RhTaMoO7 [P21/c]
functional: r²SCAN+rVV10
density: 7.22 g/cm³
energy above competing phases: 62 meV/atom
cohesive energy: 6.13 eV/atom